Formula, Case, Functional, Remark, Result
gallium(III) arsenide, "boron-on-gallium substitution paired with an interstitial hydrogen atom, charge +1, Cs symmetry, local vibrational mode: the 6th highest of 6, a bend or wag of H across its bonds to As and Ga", r2SCAN meta-GGA, the structure may be metastable in r2SCAN, "fraction of the mode's kinetic energy localized on the defect's H atom 0.91; modal KE fraction (As neighbour, 1.54 Å from defect H) 0.03; angle of the mode eigenvector to a ⟨110⟩ axis at the defect's hydrogen atom 0 degrees"
aluminium nitride, "boron-on-aluminum substitution paired with an yttrium-on-aluminum substitution, charge -1, Cs symmetry, local vibrational mode: the 3rd highest of 3, mostly of atoms other than the defect's B, in a phonon gap", r2SCAN meta-GGA, -, "kinetic energy distribution (KED) fraction for the more strongly contributing of 2 N atoms located 1.60 Å from the defect B 0.25; modal KE fraction (N neighbour, 1.52 Å from defect B) 0.17; modal KE fraction (Al neighbour, 2.39 Å from defect B) 0.08; kinetic energy fraction of the mode localized on a N atom near the defect 0.07; fraction of the mode's kinetic energy localized on the defect's B atom 0.06; fraction of the mode's kinetic energy on an N atom 1.60 Å from the defect's B (smaller fraction of 2 such atoms) 0.03"